Calculated properties

Formula; Space group; System; Theory; Remark; Result; experiment
monoclinic Bi4Sb2Se9; Cm; -; rev-vdW-DF2; doubtful: the gap is so narrow that the bands may be crossed or inverted; calculated band gap 0.04 eV; -
tetragonal Ni4Au3; I4/mmm; spin polarisation off; r2SCAN meta-GGA; -; calculated band gap 0.00 eV; -
HfFe6Ir; P4/mmm; on the lattice of VFe6Ir; GGA-PBEsol; doubtful; "magnetocrystalline anisotropy (positive for an easy axis) 0.072 meV/atom; magnetocrystalline anisotropy per volume (positive for an easy axis) 0.988 MJ/m³"; -
triclinic Au8In2Bi; P-1; ε_biax = +1.6% in the (100) plane, all other strains zero; r2SCAN meta-GGA; -; "mean distance to the nearest neighbour 2.885 Å; shortest distance from Au to its first shell of neighbours 2.797 Å; longest distance from Au to its first shell of neighbours 3.288 Å"; -
orthorhombic TaVIr10; Imm2; -; PET-OMat-S (machine-learned potential); -; volume 14.6 Å³ per atom; -
cubic CoNi; Pm-3m; -; PET-OMat-S (machine-learned potential); -; energy relative to the P4/mmm structure 150.1 meV/atom; -
cubic NaTaO3 (sodium metatantalate); Pm-3m; in the NaUO3 lattice; GGA-PBEsol; -; calculated smallest direct gap 2.457 eV; unstrained NaTaO3 (perovskite, Pnma): band gap = 4.0 eV (approximate)
orthorhombic LaMn2SiN; Cmcm; uniaxial strain ∥ [100]: -1.5%; GGA-PBEsol; -; largest spin moment on one atom 1.918 μB; -